r²SCAN run on Nb4FeCo (I422) finished: orbital-resolved DOS at EF for Nb 4d (eV⁻¹ per Nb atom) = 0.77, orbital-resolved DOS at EF for Fe 3d (eV⁻¹ per Fe atom) = 0.65, orbital-resolved DOS at EF for Co 3d (eV⁻¹ per Co atom) = 0.63
r²SCAN run on Y3Rh4P4 (Immm) finished: orbital-resolved DOS at EF for Y 4d (eV⁻¹ per Y atom) = 0.31, orbital-resolved DOS at EF for Rh 4d (eV⁻¹ per Rh atom) = 0.48, orbital-resolved DOS at EF for P 3p (eV⁻¹ per P atom) = 0.24
r2SCAN+rVV10 run on AuGa2Se4 (P-42m, tetragonal) finished: orbital-resolved DOS at EF for Au 5d (eV⁻¹ per Au atom) = 0.58, orbital-resolved DOS at EF for Ga 4s (eV⁻¹ per Ga atom) = 0.009, orbital-resolved DOS at EF for Ga 4p (eV⁻¹ per Ga atom) = 0.045, orbital-resolved DOS at EF for Se 4p (eV⁻¹ per Se atom) = 0.66
r2SCAN+U run on BiMnIrO6 (P42nm) finished: orbital-resolved DOS at EF for Bi 6s (eV⁻¹ per Bi atom) = 0.057, orbital-resolved DOS at EF for Bi 6p (eV⁻¹ per Bi atom) = 0.017, orbital-resolved DOS at EF for Mn 3d (eV⁻¹ per Mn atom) = 0.21, orbital-resolved DOS at EF for Ir 5d (eV⁻¹ per Ir atom) = 0.34, orbital-resolved DOS at EF for O 2p (eV⁻¹ per O atom) = 0.079